Computed values

r2SCAN meta-GGA predicts that the (100) face of Mn4YC4 (I4/m) has a γ_surf of 1.94 J/m^2.

r2SCAN meta-GGA gives the (111) surface of LiAlO2 (I-42d) a γ_surf of 1.69 J/m^2.

r2SCAN meta-GGA gives the (111) face of MoLaN3 (Ama2) a γ_surf of 0.86 J/m^2.

r2SCAN meta-GGA predicts that the (001) face of BeB9O16H3 (P1) has a γ_surf of 0.72 J/m^2.

r2SCAN meta-GGA predicts that the (101) face of Mn8Nb3Zr (P-4m2) has a γ_surf of 2.16 J/m^2.

r2SCAN meta-GGA gives the (01-11) face of SrSi8 (P-3m1) a γ_surf of 1.16 J/m^2.

r2SCAN meta-GGA gives the (01-12) face of ScAgO2 (R-3m) (remark: perhaps lowered by a distortion) a γ_surf of 0.74 J/m^2.

r2SCAN+U predicts that the (010) face of orthorhombic GaFeO3 (Pna21) has a γ_surf of 1.43 J/m^2.

r2SCAN meta-GGA predicts that the (10-14) surface of α-Fe2O3 (R-3c) has a γ_surf of 1.43 J/m^2. In experiments on Fe2O3 (haematite, R-3c), the mean surface energy is 1.357 J/m² (surface free energy in vacuo).

r2SCAN meta-GGA predicts that the (40-3) face of ZrMgLu3N5 (Cm) has a γ_surf of 1.27 J/m^2.

r2SCAN meta-GGA gives the (101) face of Ga7CuRu2Fe2 (C2) a γ_surf of 1.25 J/m^2.

r2SCAN meta-GGA predicts that the (210) face of TcTaBaNaO6 (F-43m) has a γ_surf of 1.47 J/m^2.

r2SCAN meta-GGA gives the (111) surface of Gd3Y13O24 (P1) a γ_surf of 1.07 J/m^2.

r2SCAN+rVV10 gives the (101) face of AuTh4As3 (Cmcm) a γ_surf of 1.11 J/m^2.

r2SCAN meta-GGA gives the (211) surface of B2 CoAl (Pm-3m) a γ_surf of 2.72 J/m^2.

r2SCAN meta-GGA gives the (110) face of BaClF5 (P21/m) a γ_surf of 0.25 J/m^2.

r2SCAN meta-GGA predicts that the (001) face of Mn4WSiB2 (I4/mcm) has a γ_surf of 2.08 J/m^2.

r2SCAN meta-GGA predicts that the (001) face of Mg2LaH7 (P41212) has a γ_surf of 0.70 J/m^2.

r2SCAN meta-GGA gives the (10-10) face of CaSiO3 (R-3) a γ_surf of 1.22 J/m^2.

r2SCAN meta-GGA gives the (211) face of Rh3V5 (P-4m2) a γ_surf of 2.66 J/m^2.

r2SCAN meta-GGA predicts that the (10-15) face of Os3V5B12 (P-6m2) has a γ_surf of 2.80 J/m^2.

r2SCAN meta-GGA gives the (001) face of Mn2MgK2P2F2 (I4/mmm) (remark: may be polar) a γ_surf of 0.70 J/m^2.

DFT (PBEsol) predicts that the (101) face of Th2CrN4 (I4/mmm) (spin-unpolarized) has a γ_surf of 1.58 J/m^2.

r2SCAN meta-GGA predicts that the (0001) face of Co9Ta2Hf (P-3m1) has a γ_surf of 2.40 J/m^2.